Computed values

compound, case, functional, remark, result
thermal ZrF4/AlI3/H2 ALD process for ZrAl3 on the Al-terminated (110) face of D0₂₃-type ZrAl3, "doses: 10 Pa for 2 s then 100 Pa for 10 s then 100 Pa for 10 s, with 5 s purges", a mean-field microkinetic model on rev-vdW-DF2 (worse than guessing on published processes), "this model missed its lab check; saturation is unsure, as dense layers rebuild the surface; etching; that may be false, as this functional puts deposition too far uphill; the amount may depend on the film's assumed reach; the outcome rests on a by-product's vapour pressure, which is very unsure", "net GPC (Al, 400 °C) -11 atoms/nm²; net GPC (Zr, 400 °C) -3.8 atoms/nm²"
"thermal ALD of CuAl2 on Al/Cu-terminated θ-CuAl2(101) from Cu(dmap)2, then AlI3, then H2", "doses: 10 Pa for 2 s then 100 Pa for 10 s then 100 Pa for 10 s, with 5 s purges, dmap: 1-dimethylamino-2-propoxide", a mean-field microkinetic model on r²SCAN+rVV10//rev-vdW-DF2 (worse than guessing on published processes), "this model missed its lab check; the precursor already loosens a ligand as it lands; the model has no sink for the precursor's carbon, so any that stays limits growth; saturation is unsure, as dense layers rebuild the surface; no growth of CuAl2; that may be false, as this functional puts deposition too far uphill", "net GPC (Al, 200 °C) 0.00 atoms/nm²; net GPC (Cu, 200 °C) 0.034 atoms/nm²"